harmonic transition-state theory on r²SCAN+rVV10//rev-vdW-DF2 gives POF3(ads) → PF2O(ads) + F(ads) on the Ir(111) surface (remark: the same calculation in rev-vdW-DF2 missed its lab check on barriers) a log10(k_1/s⁻¹), forward step, T = 200 °C of 9.0, a log10(k_1/s⁻¹), forward step, T = 300 °C of 9.6, a log10(k_1/s⁻¹), forward step, T = 400 °C of 10.1, a log10 of the site-normalized backward rate constant in s⁻¹ at unit coverages, 300 °C of 2.9 and a log10 of the reactive sticking probability at 300 °C of -2.1. harmonic transition-state theory on rev-vdW-DF2 gives the reaction NH3* → NH2* + H* on Ru(0001) precovered with 2.0 tmm per nm² (1.02 nm² cell, tmm: trimethylenemethane) (remark: this method missed its lab check on clean surfaces' barriers) a log10(k_1/s⁻¹), forward step, T = 200 °C of 2.6, a log10(k_1/s⁻¹), forward step, T = 300 °C of 4.4, a log10(k_1/s⁻¹), forward step, T = 400 °C of 5.6 and a log10 of the site-normalized backward rate constant in s⁻¹ at unit coverages, 300 °C of 0.6. harmonic transition-state theory on r²SCAN+rVV10//rev-vdW-DF2 gives the reaction Mo((CH3)3CN)2(N(CH3)2)2* → Mo((CH3)3CN)(N(CH3)2)2* + (CH3)3CN* on Mo(110) (remark: the same calculation in rev-vdW-DF2 missed its lab check on barriers) a log10(k_1/s⁻¹), forward step, T = 200 °C of 8.8, a log10(k_1/s⁻¹), forward step, T = 300 °C of 9.6, a log10(k_1/s⁻¹), forward step, T = 400 °C of 10.3, a log10 of the site-normalized backward rate constant in s⁻¹ at unit coverages, 300 °C of -7.7 and a log10 of the reactive sticking probability at 300 °C of 0.0. harmonic transition-state theory on optB88-vdW//rev-vdW-DF2 predicts that *HCOOH + *I → *HCOO + *HI on Cu(111) (remark: the same calculation in rev-vdW-DF2 missed its lab check on barriers) has a log10 of the forward rate coefficient in s⁻¹ per surface site at 200 °C, for unit coverages of the reactants of 2.4, a log10 of the forward rate coefficient in s⁻¹ per surface site at 300 °C, for unit coverages of the reactants of 4.2, a log10 of the forward rate coefficient in s⁻¹ per surface site at 400 °C, for unit coverages of the reactants of 5.4 and a log10 of the site-normalized backward rate constant in s⁻¹ at unit coverages, 300 °C of 12.8. harmonic transition-state theory on r²SCAN+rVV10//rev-vdW-DF2 predicts that the reaction Ru(Me-amd)2* + H* → Ru(Me-amd)* + HMe-amd* on Al-terminated RuAl(100) (HMe-amd: N,N'-dimethylacetamidine, Me-amd: N,N'-dimethylacetamidinate) (remark: the same calculation in rev-vdW-DF2 missed its lab check on barriers; only an estimate, as no saddle converged) has a log10 of the forward rate coefficient in s⁻¹ per surface site at 200 °C, for unit coverages of the reactants of -8.2, a log10 of the forward rate coefficient in s⁻¹ per surface site at 300 °C, for unit coverages of the reactants of -4.3, a log10 of the forward rate coefficient in s⁻¹ per surface site at 400 °C, for unit coverages of the reactants of -1.6 and a log10 of the site-normalized backward rate constant in s⁻¹ at unit coverages, 300 °C of 3.1. harmonic transition-state theory on r²SCAN+rVV10//rev-vdW-DF2 gives the surface reaction Al(CH3CH(CH2)CH3)2F(ads) → Al(CH3CH(CH2)CH3)F(ads) + CH3CH(CH2)CH3(ads) on Al3Ti(110) with Al termination (remark: the same calculation in rev-vdW-DF2 missed its lab check on barriers) a log10(k_1/s⁻¹), forward step, T = 200 °C of 9.4, a log10(k_1/s⁻¹), forward step, T = 300 °C of 9.9, a log10(k_1/s⁻¹), forward step, T = 400 °C of 10.2, a log10 of the site-normalized backward rate constant in s⁻¹ at unit coverages, 300 °C of 9.1 and a log10 of the reactive sticking probability at 300 °C of 0.0. harmonic transition-state theory on rev-vdW-DF2 gives the reaction C2H5* + O* → CH3CH* + OH* on Co(0001) (remark: this method missed its lab check on barriers) a log10 of the forward rate coefficient in s⁻¹ per surface site at 200 °C, for unit coverages of the reactants of 2.1, a log10 of the forward rate coefficient in s⁻¹ per surface site at 300 °C, for unit coverages of the reactants of 4.1, a log10 of the forward rate coefficient in s⁻¹ per surface site at 400 °C, for unit coverages of the reactants of 5.5 and a log10 of the site-normalized backward rate constant in s⁻¹ at unit coverages, 300 °C of 4.6. harmonic transition-state theory on optB88-vdW//rev-vdW-DF2 predicts that the reaction CH2NH* → CH2N* + H* on Si-terminated C49-TiSi2(021) (axes a < c < b) (remark: the same calculation in rev-vdW-DF2 missed its lab check on barriers; the surface itself rearranges) has a log10(k_1/s⁻¹), forward step, T = 200 °C of 4.8, a log10(k_1/s⁻¹), forward step, T = 300 °C of 6.3 and a log10(k_1/s⁻¹), forward step, T = 400 °C of 7.4. harmonic transition-state theory on rev-vdW-DF2 predicts that the reaction CH3C(CH3)N* → CH3C(CH2)N* + H* on Ni/Si-terminated NiSi(111) (remark: this method missed its lab check on barriers) has a log10(k_1/s⁻¹), forward step, T = 200 °C of 5.1, a log10(k_1/s⁻¹), forward step, T = 300 °C of 6.6, a log10(k_1/s⁻¹), forward step, T = 400 °C of 7.6 and a log10 of the site-normalized backward rate constant in s⁻¹ at unit coverages, 300 °C of 1.9. harmonic transition-state theory on RPBE//rev-vdW-DF2 gives the reaction SiF3CH3* → SiF2CH3* + F* on Si-terminated TaSi2(10-12) a log10(k_1/s⁻¹), forward step, T = 200 °C of 0.0, a log10(k_1/s⁻¹), forward step, T = 300 °C of 2.1, a log10(k_1/s⁻¹), forward step, T = 400 °C of 3.5, a log10 of the site-normalized backward rate constant in s⁻¹ at unit coverages, 300 °C of 4.3 and a log10 of the reactive sticking probability at 300 °C of -14.4. harmonic transition-state theory on RPBE//rev-vdW-DF2 predicts that the dissociation of adsorbed CH2NH to adsorbed CHNH and H on Sc/Si-terminated ScSi(010) (unit cell with c < a < b) has a log10(k_1/s⁻¹), forward step, T = 200 °C of 5.9, a log10(k_1/s⁻¹), forward step, T = 300 °C of 7.2, a log10(k_1/s⁻¹), forward step, T = 400 °C of 8.1, a log10 of the site-normalized backward rate constant in s⁻¹ at unit coverages, 300 °C of 8.1 and a log10 of the reactive sticking probability at 300 °C of -0.1. harmonic transition-state theory on rev-vdW-DF2 gives the reaction Ti(NH2)I2* + H* → Ti(NH2)I* + HI* on the N/Ti-terminated TiN(100) surface (remark: this method missed its lab check on barriers; only an estimate, as no saddle converged) a log10 of the forward rate coefficient in s⁻¹ per surface site at 200 °C, for unit coverages of the reactants of -5.5, a log10 of the forward rate coefficient in s⁻¹ per surface site at 300 °C, for unit coverages of the reactants of -2.1, a log10 of the forward rate coefficient in s⁻¹ per surface site at 400 °C, for unit coverages of the reactants of 0.2 and a log10 of the site-normalized backward rate constant in s⁻¹ at unit coverages, 300 °C of 13.0. harmonic transition-state theory on r²SCAN+rVV10//rev-vdW-DF2 gives the reaction CH3N(CH2)CHCH(CH3)O* → CH3CH(O)CHN(CH2)CH2* + H* on Si-terminated NiSi2(111) (remark: the same calculation in rev-vdW-DF2 missed its lab check on barriers; the barrier may be too low, as DFT didn't follow the whole path) a log10(k_1/s⁻¹), forward step, T = 200 °C of 4.6, a log10(k_1/s⁻¹), forward step, T = 300 °C of 5.9, a log10(k_1/s⁻¹), forward step, T = 400 °C of 6.9 and a log10 of the site-normalized backward rate constant in s⁻¹ at unit coverages, 300 °C of 5.6. harmonic transition-state theory on RPBE//rev-vdW-DF2 predicts that H atom transfer from adsorbed CHCHCHCHCH to the Si-terminated NbSi2(10-12) surface, leaving CHCHCHCCH* has a log10(k_1/s⁻¹), forward step, T = 200 °C of 6.3, a log10(k_1/s⁻¹), forward step, T = 300 °C of 7.5, a log10(k_1/s⁻¹), forward step, T = 400 °C of 8.3 and a log10 of the site-normalized backward rate constant in s⁻¹ at unit coverages, 300 °C of 3.5. harmonic transition-state theory on rev-vdW-DF2 gives the reaction NH3* + Cl* → NH2* + HCl* on the Co/Si-terminated CoSi(100) surface (remark: this method missed its lab check on barriers) a log10 of the forward rate coefficient in s⁻¹ per surface site at 200 °C, for unit coverages of the reactants of 1.8, a log10 of the forward rate coefficient in s⁻¹ per surface site at 300 °C, for unit coverages of the reactants of 3.6, a log10 of the forward rate coefficient in s⁻¹ per surface site at 400 °C, for unit coverages of the reactants of 5.0 and a log10 of the site-normalized backward rate constant in s⁻¹ at unit coverages, 300 °C of 11.2. harmonic transition-state theory on RPBE//rev-vdW-DF2 predicts that the CHC* → C2* + H* step on the Ni-terminated δ-Ni2Si(100) slab (axes b < a < c) has a log10(k_1/s⁻¹), forward step, T = 200 °C of 3.3, a log10(k_1/s⁻¹), forward step, T = 300 °C of 4.9, a log10(k_1/s⁻¹), forward step, T = 400 °C of 6.0 and a log10 of the site-normalized backward rate constant in s⁻¹ at unit coverages, 300 °C of 7.9. harmonic transition-state theory on RPBE//rev-vdW-DF2 gives the splitting of Si2H6* into 2 SiH3* on the PtSi(011) slab terminated by Si atoms (axes ordered b < a < c) (remark: the reactant is unbound in this method, so this means little) a log10(k_1/s⁻¹), forward step, T = 200 °C of 4.5, a log10(k_1/s⁻¹), forward step, T = 300 °C of 5.8 and a log10(k_1/s⁻¹), forward step, T = 400 °C of 6.7. harmonic transition-state theory on optB88-vdW//rev-vdW-DF2 gives the reaction AlCl2F* → AlCl2* + F* on Al-terminated Al3Ta(110) (remark: the same calculation in rev-vdW-DF2 missed its lab check on barriers) a log10(k_1/s⁻¹), forward step, T = 200 °C of 5.8, a log10(k_1/s⁻¹), forward step, T = 300 °C of 7.2, a log10(k_1/s⁻¹), forward step, T = 400 °C of 8.1, a log10 of the site-normalized backward rate constant in s⁻¹ at unit coverages, 300 °C of 13.0 and a log10 of the reactive sticking probability at 300 °C of 0.0. harmonic transition-state theory on r²SCAN+rVV10//rev-vdW-DF2 predicts that O atom transfer from adsorbed HCHO to the Al-terminated θ-CuAl2(001) surface, leaving CH2* (remark: the same calculation in rev-vdW-DF2 missed its lab check on barriers) has a log10(k_1/s⁻¹), forward step, T = 200 °C of 6.2, a log10(k_1/s⁻¹), forward step, T = 300 °C of 7.6, a log10(k_1/s⁻¹), forward step, T = 400 °C of 8.5, a log10 of the site-normalized backward rate constant in s⁻¹ at unit coverages, 300 °C of -9.2 and a log10 of the reactive sticking probability at 300 °C of 0.0. harmonic transition-state theory on optB88-vdW//rev-vdW-DF2 predicts that the reaction Co(EtCp)* + H* → Co* + EtCpH* on Al/Co-terminated CoAl(110) (EtCpH: 1-ethylcyclopentadiene) (remark: the same calculation in rev-vdW-DF2 missed its lab check on barriers; the saddle is only one stage's, and another may be higher; DFT didn't follow the whole path) has a log10 of the forward rate coefficient in s⁻¹ per surface site at 200 °C, for unit coverages of the reactants of -11.2, a log10 of the forward rate coefficient in s⁻¹ per surface site at 300 °C, for unit coverages of the reactants of -7.3 and a log10 of the forward rate coefficient in s⁻¹ per surface site at 400 °C, for unit coverages of the reactants of -4.6. harmonic transition-state theory on RPBE//rev-vdW-DF2 predicts that Cl atom transfer from adsorbed SiClN(CH3)2 to the Si-terminated Mo3Si(110) surface, leaving SiN(CH3)2* has a log10(k_1/s⁻¹), forward step, T = 200 °C of 9.5, a log10(k_1/s⁻¹), forward step, T = 300 °C of 10.2, a log10(k_1/s⁻¹), forward step, T = 400 °C of 10.8 and a log10 of the site-normalized backward rate constant in s⁻¹ at unit coverages, 300 °C of 13.1. harmonic transition-state theory on r²SCAN+rVV10//rev-vdW-DF2 gives the reaction CHCHC* → CCHC* + H* on Rh(111) precovered with 4.0 CH3C per nm² (1.01 nm² cell) (remark: the same calculation in rev-vdW-DF2 missed its lab check on clean surfaces' barriers; the slab's lower magnetic state isn't used) a log10(k_1/s⁻¹), forward step, T = 200 °C of 7.1, a log10(k_1/s⁻¹), forward step, T = 300 °C of 8.2, a log10(k_1/s⁻¹), forward step, T = 400 °C of 8.9 and a log10 of the site-normalized backward rate constant in s⁻¹ at unit coverages, 300 °C of 7.3. harmonic transition-state theory on r²SCAN+rVV10//rev-vdW-DF2 gives the reaction MoCl4* + SiI3* → MoCl3* + SiClI3* on Si-terminated tetragonal MoSi2(112) (remark: the same calculation in rev-vdW-DF2 missed its lab check on barriers; the surface itself rearranges; further bonds break past the saddle) a log10 of the forward rate coefficient in s⁻¹ per surface site at 200 °C, for unit coverages of the reactants of 6.3, a log10 of the forward rate coefficient in s⁻¹ per surface site at 300 °C, for unit coverages of the reactants of 7.4 and a log10 of the forward rate coefficient in s⁻¹ per surface site at 400 °C, for unit coverages of the reactants of 8.2. harmonic transition-state theory on optB88-vdW//rev-vdW-DF2 predicts that the reaction Al(CH3CH(CH2)CH3)2F* → Al(CH3CH(CH2)CH3)2* + F* on Al/Ni-terminated NiAl(110) (remark: the same calculation in rev-vdW-DF2 missed its lab check on barriers; no saddle was found on the path) has a log10(k_1/s⁻¹), forward step, T = 200 °C of 7.4, a log10(k_1/s⁻¹), forward step, T = 300 °C of 8.7, a log10(k_1/s⁻¹), forward step, T = 400 °C of 9.6 and a log10 of the reactive sticking probability at 300 °C of 0.0.